Simulation summary

CIn [P$\bar{3}$]; r2SCAN+rVV10; formation enthalpy: 0.0 eV atom⁻¹
BeMgSe$_2$ [I$\bar{4}$2d]; r²SCAN; calculated energy gap: 3.3 eV
In2S3 [P-31m]; r2SCAN+rVV10; formation enthalpy: -0.7 eV atom⁻¹ [measured: In2S3 (I41/amd): formation enthalpy = -0.737 eV/atom (298 K)]
Co$_2$RhSi [Pnma]; r²SCAN; maximum local moment m$_{max}$: 1.97 μB; spontaneous magnetization: 0.83 T; absolute DOS spin polarization at E$_F$: 34 %; energy change from FM to the most stable non-FM ordering: 17 meV per magnetic atom
NiScSe [Pnma]; r2SCAN+rVV10; density: 6.66 g cm⁻³; energy above the lowest-energy combination of other phases: 376 meV per atom; crystal binding energy relative to isolated atoms: 4.86 eV atom⁻¹; electronic DOS g(E$_F$): 0.70 per eV per atom
CrRu4Ga2Al [I41/amd]; PBEsol+DMFT at 600 K with a fixed double counting; relative DMFT spectral weight of the magnetic ions at the poorer gap edge (taken as 0 for no gap or a gap set by a wide band): 0.00 %
LiNiRuO4 [Imma]; r2SCAN+U; maximum local moment m$_{max}$: 1.55 μB; spontaneous magnetization: 0.16 T; absolute DOS spin polarization at E$_F$: 100 %; energy change from FM to the most stable non-FM ordering: -116 meV per magnetic atom
CuO$_5$Sr$_4$ [P4$_2$/mmc]; r²SCAN; density: 5.22 g cm⁻³; energy above the lowest-energy combination of other phases: 24 meV per atom; crystal binding energy relative to isolated atoms: 5.08 eV atom⁻¹
YAl3S6 [C2/c]; r²SCAN; formation enthalpy: -1.5 eV atom⁻¹
B$_3$FH$_4$Mg$_4$O$_6$ [P2]; HSE; calculated energy gap: 6.6 eV
SbAs (antimony arsenide) [Pnma]; r²SCAN; density: 5.70 g cm⁻³; energy above the lowest-energy combination of other phases: 1 meV per atom; crystal binding energy relative to isolated atoms: 2.71 eV atom⁻¹ [measured: SbAs (allemontite, R-3m): density = 6 g/cm³]
FeGaInN$_4$Y [R3m]; r²SCAN; formation enthalpy: -0.6 eV atom⁻¹
Co8AlSi4 [R-3m], (11-20) surface; r²SCAN; surface energy: 1.9 J m-2
BF$_{24}$Fe$_7$ [P1]; the RPA on the spins' coupling (on r2SCAN+U's orbitals); E$_{AFM}$ − E$_{FM}$ (RPA): -86 meV per magnetic atom
AuCa$_2$Co$_4$Cu$_5$Ge$_4$O$_{24}$ [Fddd]; r²SCAN; maximum local moment m$_{max}$: 0.58 μB; spontaneous magnetization: 0.06 T; energy change from FM to the most stable non-FM ordering: 42 meV per magnetic atom
GaMn$_2$N [P6$_3$/mmc]; r²SCAN; B$_0$: 81 GPa
MnPdSb6 [C2/m]; r2SCAN+rVV10; maximum local moment m$_{max}$: 3.39 μB; spontaneous magnetization: 0.00 T; absolute DOS spin polarization at E$_F$: 0.00 %; energy change from FM to the most stable non-FM ordering: -128 meV per magnetic atom
CuNi$_3$Pd$_4$ [P4mm]; r²SCAN; density: 10.67 g cm⁻³; energy above the lowest-energy combination of other phases: 46 meV per atom; crystal binding energy relative to isolated atoms: 4.28 eV atom⁻¹; electronic DOS g(E$_F$): 0.79 per eV per atom
Al$_2$Ge$_2$MgMn$_3$ [P$\bar{4}$m2]; r2SCAN, by a search for non-collinear orders; total magnetic moment allowing for noncollinear order: 5.91 μB per formula unit
Nb$_2$PdSn$_2$ [Imma]; r²SCAN; density: 8.96 g cm⁻³; energy above the lowest-energy combination of other phases: 55 meV per atom; crystal binding energy relative to isolated atoms: 4.97 eV atom⁻¹; electronic DOS g(E$_F$): 0.53 per eV per atom
Si$_3$SrW$_5$ [Pmma]; r²SCAN; density: 11.24 g cm⁻³; energy above the lowest-energy combination of other phases: 85 meV per atom; crystal binding energy relative to isolated atoms: 6.32 eV atom⁻¹; electronic DOS g(E$_F$): 0.44 per eV per atom
GeMn$_3$Si$_2$Ti$_3$ [Pnma]; r²SCAN; maximum local moment m$_{max}$: 3.07 μB; spontaneous magnetization: 0.00 T; absolute DOS spin polarization at E$_F$: 0.00 %; energy change from FM to the most stable non-FM ordering: -74 meV per magnetic atom
Mg$_2$O$_4$Zr [P4$_1$22]; r2SCAN+U; density: 4.05 g cm⁻³
MoSiO5 [P4/n]; r²SCAN; density: 3.96 g cm⁻³; energy above the lowest-energy combination of other phases: 38 meV per atom; crystal binding energy relative to isolated atoms: 5.94 eV atom⁻¹